First-principles data

MoCl5 adsorbed on a full inhibitor layer of aniline (bound by aniline → C6H6N* + ½ H2; 1.9 per nm²), less one molecule per cell, on bare Ru(0001) (1.57 nm² cell) was studied in r2SCAN+rVV10 (remark: not checked against measurements), where its molecular adsorption energy (negative if bound) equals -6.19 eV.

Within ωB97M-V without VV10//ωB97X-D3(BJ), gaseous Hf(OH)4 (name: tetrahydroxohafnium) is found to have a dipole moment of 0.11 D.

the gas-phase electron–WOF collision process yielding the WO⁺ fragment ion, a neutral F atom and 2 free electrons was studied in r2SCAN-D4//ωB97X-D3(BJ) (remark: not checked against measurements), where its thermochemical threshold energy at 0 K equals 13.91 eV.

Within r2SCAN-D4//ωB97X-D3(BJ), electron-impact ion-pair formation from gas-phase WO(OH) yielding WO⁺ and OH⁻ (remark: not checked against measurements) is found to have a thermochemical threshold energy at 0 K of 11.21 eV.

a ferroelectric o-phase (Pca21) Hf₀.₅Zr₀.₅O₂ (001) layer between two grounded Ti-terminated TiN (111) contacts (8 cation planes thick, ordered alloy, rock-salt TiN strained to fit the film, abrupt single-domain model, polarization counted from cubic fluorite, with 1 O added for each outermost cation at its top interface, polarized toward the top interface) was studied in PBEsol on r2SCAN+rVV10 geometries (remark: the same calculation in HSE06 missed its lab check; a band edge is near the Fermi level in r2SCAN+rVV10, so carriers may spill into the film), where its electron barrier (interface that the polarization points away from) equals 0.72 eV, its electron barrier (interface that the polarization points toward) equals 0.24 eV, its hole barrier (interface that the polarization points away from) equals 3.32 eV and its hole barrier (interface that the polarization points toward) equals 3.80 eV.

A surface Ir atom (bonded to 9 Ir, and to C of the adsorbate; 0.1 Å above the adsorbate-free surface's top heavy atom; one of 4 alike) beside intact adsorbed hexafluorobutadiene on clean (111) surface of iridium (surface coverage 0.98 nm⁻²) was studied in RPBE ΔSCF on r2SCAN+rVV10 geometries (remark: its lab check passed, but had no case like this), where its core-level Ir 4f7/2 binding energy (from the Fermi level, calibrated to one measured line) equals 60.56 eV and its core-level Ir 4f7/2 binding-energy shift (relative to the substrate's own line) equals -0.25 eV.

The reaction O-HfCl3* + H2O + H2O → O-HfCl2(OH)* + HCl + H2O (co-reactant's ligand exchange; following O-H* + HfCl4 → O-HfCl3* + HCl; the grafted Hf is bonded to one O and one OH of the surface) on hydroxylated α-cristobalite SiO₂(101) with 4.9 single silanols per nm² (cell cross-section 1.63 nm² parallel to the surface) was studied in r2SCAN+rVV10 (remark: this method missed its lab check on barriers; a lower path may exist; the saddle may be that of another motion), where its activation barrier (from the adsorbed state) equals 1.37 eV, its transition-state energy (relative to the separated reactants) equals -0.56 eV, its reverse barrier (from the adsorbed products) equals 0.08 eV and its overall barrier (largest rise from any state to a later one, desorption included) equals 2.16 eV.

Within DFT (r2SCAN), a Ga atom (bonded to 5 O; to 4 O without the defect; 2.56 Å from the defect) at an O vacancy (charge 0; the missing O was bonded to 2 Ga and 1 Zn; nearest metals Zn at 1.5 Å, Ga at 1.5 Å, Ga at 2.6 Å, In at 3.3 Å and In at 3.8 Å) in low-density amorphous InGaZnO₄ (5.24 g/cm³) (remark: not checked against measurements; a learned potential made the glass; includes a lasting rearrangement of the glass; with the core hole its sign may differ) is found to have an initial-state Ga 1s binding-energy shift (relative to its element's mean in the defect-free film) of -0.20 eV and an initial-state Ga 1s binding-energy shift (relative to the same atom without the defect) of -0.50 eV.

Within scalar-relativistic PBE0, an isolated neutral Ge–Ir atom pair (lowest electronic state found, head-on collision, vs. center-of-mass energy) (remark: not checked against measurements; lacks spin-orbit coupling, which matters here) is found to have a distance of closest approach (at 1 eV) of 1.722 Å, a distance of closest approach (at 3 eV) of 1.670 Å, a distance of closest approach (at 10 eV) of 1.547 Å, a distance of closest approach (at 30 eV) of 1.370 Å, a distance of closest approach (at 100 eV) of 1.132 Å and a distance of closest approach (at 300 eV) of 0.901 Å.

Randomly distributed Al vacancies in titanium aluminide [P4/mmm, no. 123] (11.8 defects per 100 lattice sites, i.e. 24% of the Al sublattice) was studied in r2SCAN on PBEsol geometries (remark: the lattice partly rebuilt itself on relaxing; a cell changed shape, which a film might not allow), where its rough share of the projected density of states at the Fermi level (on Ti) equals 98 % and its rough share of the projected density of states at the Fermi level (on Al) equals 2 %.

A Si atom (bonded to 3 Si at 2.36 to 2.37 Å and 1 Ge at 2.39 Å; 8.8 Å into the Si0.75Ge0.25 from the interface) in a stack of SiO₂ on unstrained Si₀.₇₅Ge₀.₂₅(001) was studied in hybrid DFT (HSE06) (remark: one small model of the interface; the alloy is an ordered stand-in), where its intrinsic-atomic-orbital (IAO) charge of Si (ground state) equals 0.02 e.

A Mo substitutional on Cd (Mo(Cd)) in zinc-blende cadmium sulphide [F4̄3m, no. 216] (using elemental reference phases for the atomic chemical potentials) was studied in hybrid DFT (HSE06) (remark: a hybrid suits this metal reservoir poorly; not checked against measurements), where its formation energy with Fermi level in mid gap equals 1.50 eV, its most stable charge with Fermi level in mid gap equals 2 e, its formation energy with Fermi level at valence band top (charge +2) equals -0.61 eV, its formation energy with Fermi level at valence band top (charge +1) equals 0.72 eV and its formation energy with Fermi level at valence band top (charge 0) equals 2.68 eV.

A Zn atom (bonded to 4 O; 2.41 Å from the defect) at interstitial H (charge +1; as a hydroxyl; nearest metals Zn at 2.3 Å, Zn at 2.4 Å, Zn at 2.5 Å, Zn at 2.6 Å and Zn at 2.7 Å) in amorphous In-Zn oxide (In:Zn = 1:3) was studied in DFT (r2SCAN) (remark: such values missed their lab check; a learned potential made the glass), where its quadrupole coupling C_Q of ⁶⁷Zn equals 21.9 MHz and its field-gradient asymmetry η equals 0.36.

Within binary-encounter-Bethe (BEB) theory on Hartree-Fock orbitals with an ωB97M-V threshold, gaseous Rh(acac)(cod) (name: (acetylacetonato)(1,5-cyclooctadiene)rhodium) (remark: not checked against measurements; Hartree-Fock's electronic state may differ from DFT's) is found to have a total electron-impact ionization cross section at 50 eV of 36.0 Å², a total electron-impact ionization cross section at 70 eV of 38.7 Å², a total electron-impact ionization cross section at 100 eV of 38.2 Å², a total electron-impact ionization cross section at 200 eV of 30.9 Å², a total electron-impact ionization cross section at 500 eV of 18.4 Å² and a total electron-impact ionization cross section at 1000 eV of 11.3 Å².

Within B3LYP-D4/C-PCM, the fourth transition state in the aqueous cleavage of the Si-N bond of Si(NHSiH3)2F-NHSiH3 (a cluster model of silicon nitride) by HF with HCl (3 further explicit waters, etchant at 1 mol/L, its parts already together, associative path; at this point: H transfer) is found to have a Si-N distance (bond to the leaving group) of 1.985 Å and a magnitude of the imaginary frequency of 463 cm-1.

A Re substitutional on Zr (Re(Zr)) in monoclinic zirconium dioxide [P2₁/c, no. 14] (total magnetization (μB): 2 for q = -1, 1 for q = -2, metastable minimum for q = -2) was studied in DFT (r2SCAN) (remark: one charge is never the lowest (negative U); one charge would lose its carrier to a band; this method missed its lab check), where its transition level above valence band (-1/-2) equals 4.23 eV and its transition level below conduction band (-1/-2) equals -0.08 eV.

dissociative attachment (e + VI → V + I⁻, gas phase) was studied in CCSD(T)//ωB97X-D3(BJ) (remark: not checked against measurements; a ground state's spin is unsure), where its thermochemical threshold energy at 0 K equals -0.15 eV.

acac(ads) + N₂H₄(ads) → Hacac(ads) + NH₂NH(ads) on Mo(111) (Hacac: acetylacetone (enol), acac: acetylacetonate) was studied in RPBE//rev-vdW-DF2, where its activation barrier from the separately adsorbed reactants equals 0.71 eV.

Within HSE06 on r2SCAN geometries, an O atom (bonded to 1 In and 3 Zn; 3.58 Å from the defect) at interstitial H (charge +1; as a hydroxyl; nearest metals Zn at 2.5 Å, Zn at 2.6 Å, In at 2.6 Å, In at 2.6 Å and Zn at 2.8 Å) in amorphous In-Zn oxide (In:Zn = 1:2) (remark: such values missed their lab check; a learned potential made the glass) is found to have a quadrupole coupling C_Q of ¹⁷O of 1.99 MHz.

an isolated neutral Y–Sb atom pair (lowest electronic state found, head-on collision, vs. center-of-mass energy) was studied in scalar-relativistic PBE0 (remark: not checked against measurements), where its distance of closest approach (at 1000 eV) equals 0.699 Å and its distance of closest approach (at 3000 eV) equals 0.4927 Å.

monoclinic ZrO₂, space group P21/c, doped with lanthanum (6.25% of cation sites) and containing 1.56% compensating oxygen vacancies (film constrained in plane to the (001) net of the polar phase, biaxially strained by -3%, own lowest-energy orientation, alloy modeled by one Zr₃₀La₂O₆₃ SQS) was studied in r2SCAN+rVV10, where its effective coordination number of La equals 5.9, its mean bond length of La equals 2.343 Å, its effective coordination number of Zr equals 6.5, its mean bond length of Zr equals 2.116 Å, its effective coordination number of O equals 3.3 and its mean bond length of O equals 2.120 Å.

An In atom (bonded to 6 O; 3.73 Å from the defect) at an O vacancy holding one H (charge +1; as H on metal; the missing O was bonded to 2 In, 1 Ga and 1 Zn; nearest metals In at 2.0 Å, In at 2.2 Å, Zn at 2.5 Å, Ga at 2.8 Å and Zn at 3.6 Å) in amorphous phase of In-Ga-Zn-O with 5:1:3 cation stoichiometry was studied in LAK on r2SCAN geometries (remark: such values missed their lab check, which had only other elements; a learned potential made the glass; the structure isn't a minimum in HSE06), where its quadrupole coupling C_Q of ¹¹⁵In equals 183 MHz.

Within ωB97M-V without VV10//ωB97X-D3(BJ), gaseous CrMe2 (name: dimethylchromium) (remark: not checked against measurements) is found to have a mean static electronic polarizability of 10.5 Å³.

A surface Al atom (bonded to 6 Ni and 2 Al, and to Cl of the adsorbate; 0.2 Å above the adsorbate-free surface's top heavy atom; one of 4 alike) beside intact adsorbed WCl5 on bare NiAl(110) (coverage 1.08 per nm²) was studied in r2SCAN on r2SCAN+rVV10 geometries (remark: may include a change of magnetic state), where its Bader charge of Al (with the core hole, counting its charge) equals 0.34 e.